First-principles data

Within HSE06 ΔSCF on r²SCAN+rVV10 geometries, a surface Si atom (bonded to O and 2 C, and to O of the adsorbate; 1.8 Å below the adsorbate-free surface's top heavy atom) beside reacted MeCHO (turned into C3H7O (with CH3 from the slab, on Si)) on amorphous SiO$_2$ terminated with 2.1 OSiMe3 and 2.1 OH per nm² (coverage 0.69 per nm²) (remark: its lab check passed, but had no case like this; one small patch, and a learned potential made the glass; the surface is metastable, as it has a lower form; other products may be lower) is found to have a core-level Si 2p3/2 binding energy (from the vacuum level of the adsorbate-free surface, calibrated to one measured line) of 106.20 eV and a core-level Si 2p3/2 binding-energy shift (relative to the substrate's own line) of -2.22 eV. Ca on Zr's site next to a vacancy of O in monoclinic ZrO2 (P21/c) (charge -1, spin 1/2, on the O site with 3 Zr at a mean 2.09 Å, about C1 symmetry, nucleus: O with 4 Zr at 2.10 to 2.27 Å, 4.97 Å from the atom with the most spin) was studied in HSE, where its isotropic ¹⁷O hyperfine coupling a equals -6.65 MHz, its axial ¹⁷O hyperfine coupling b (A∥ = a + 2b) equals -1.30 MHz, its quadrupole coupling eQVzz/h of ¹⁷O equals -0.75 MHz, its field-gradient asymmetry η equals 0.80, its net spin on the atom (in its Voronoi cell) equals 0.009 electrons and its net s spin on the atom (in its PAW sphere) equals 0.001 electrons.